Simulation summary

Task: estimate the r2SCAN ΔSCF on HSE06 geometries result for an N atom (bonded to 1 B at 1.51 Å and 2 Si at 1.74 to 1.77 Å; bonded to the added B; 2.8 Å into the amorphous Si4O5N2 from the interface) at a Si dangling bond (backed by two N and one O) with B in place of the Si (charge 0; 4.0 Å into the amorphous Si4O5N2 from the interface) in a stack of Si₄O₅N₂ film on the Si(001) substrate (remark: atoms' shifts narrowly missed their lab check; one small model of the interface).
Answer: core-level N 1s binding-energy shift (relative to the same atom without the defect) 0.22 eV

Task: estimate the HSE06 ΔSCF on r2SCAN+rVV10 geometries result for an N atom (in C6H8N, which has no bond to the surface; bonded to 3 H and C; donating 3 H bonds to O) of reacted aniline (turned into C6H8N (with H from the slab, with no bond to the surface)) on GaN(0001) with 75% OH and 25% H₂O on the top-layer Ga sites (adsorbed at a surface density of 0.95 × 10¹⁴ per cm²) (remark: not checked against measurements; the slab has an unscreened polarization field; the surface is metastable, as it has a lower form; other products may be lower).
Answer: core-level N 1s binding-energy shift (relative to N bonded to 2 H and C in gaseous aniline) 0.36 eV

Task: estimate the PBEsol ΔSCF on r2SCAN geometries result for B on Al's site next to Ge on Al's site in wurtzite AlN (P63mc) (charge +1, atom: N with 1 B at 1.78 Å, 1 Ge at 1.91 Å and 2 Al at 1.96 Å, 1.8 Å from the defect) (remark: such values missed their lab check).
Answer: core-level N 1s binding-energy shift (relative to the perfect crystal) 1.30 eV

Task: estimate the PBEsol ΔSCF on r2SCAN geometries result for Ge on La's site next to N on O's site in hexagonal La2O3 (P-3m1) (charge 0, on the O site with 4 La at 2.37 to 2.45 Å, atom: N with 1 Ge at 1.80 Å and 3 La at 2.49 to 2.67 Å, part of the defect) (remark: such values missed their lab check).
Answer: core-level N 1s binding-energy shift (relative to N on O's site at charge -1) 1.11 eV